Calculated properties

wurtzite ZnO(10-10), hydroxylated with 3.0 nm⁻² terminal OH, 3.0 nm⁻² bridging OH and 3.0 nm⁻² H2O, reaction O-H* + Hf(NMe2)4 → O-Hf(NMe2)3* + HNMe2 (first ligand exchange), A = 1.34 nm² per surface cell by r2SCAN+rVV10 → length of the new Hf-O bond in the product 2.27 Å
clean (100) facet of the cubic polymorph of TaN (distorted structure), surface N atom (bonded to 4 Ta, and to Hf of the adsorbate; 0.2 Å above the adsorbate-free surface's top heavy atom) beside intact adsorbed Hf(NEtMe)4, areal coverage of 0.65 per square nanometer by r2SCAN+rVV10 (remark: the thin slab distorts; the surface is metastable, as it has a lower form) → shortest bond length N-Ta 2.10 Å, longest bond length N-Ta 2.40 Å, bond length N-Hf (to the adsorbate) 2.08 Å